DFT results

According to r2SCAN+U and HSE06, MgW2O6 (#31) has an elastic constant C44 of 121 GPa, an elastic constant C55 of 58.4 GPa and an elastic constant C66 of 63.1 GPa.

According to r2SCAN+U and HSE06, titanium(III) sulfate (#2) has a frequency ω of the strongest infrared-active mode of 1113 cm^-1, an integrated IR intensity (strongest peak) of 3197 km/mol, a total IR intensity of 18193 km/mol and a maximum polar-mode LO frequency ωLO of 1288 cm^-1.

According to HSE06+SOC, mobile holes (h⁺) in strontium metatantalate (#123) has a S at carrier concentration 1e+18 cm⁻³ and T = 300 K of 705 μV K⁻¹, a S at carrier concentration 1e+19 cm⁻³ and T = 300 K of 507 μV K⁻¹, a S at carrier concentration 1e+20 cm⁻³ and T = 300 K of 310 μV K⁻¹ and a S at carrier concentration 1e+21 cm⁻³ and T = 300 K of 128 μV K⁻¹.

At the DFT-r2SCAN level, Ge3O4 (P42/mbc) shows an ε_inf of 4.81, an ionic dielectric constant ε_ion of 9.69, a refraction index of 2.19, a Δn of 0.045, a reflectivity below the band gap of 0.140 and an electronic contribution to the polarizability of 12.2 Å³ per formula unit.